compound  symmetry  system  theory  remark  Voronoi spin population of the atom [electrons]
4H-SiC  P63mc  interstitial H next to interstitial O, 4H polytype, charge 0, spin 1/2, about C1 symmetry, nucleus: Si with 4 C at 1.87 to 1.90 Å, 2.75 Å from the atom with the most spin  PBEsol on HSE06 geometries  this charge is never the stable one  0.051
silicon (Si)  -  C–S defect pair (C_Si–S_Si), charge +1, spin 1/2, about C3v symmetry, nucleus: Si with 4 Si at 2.35 to 2.36 Å, 4.01 Å from the atom with the most spin, mean of 3 alike  r²SCAN on HSE06 geometries  sensitive to the k-mesh  -0.001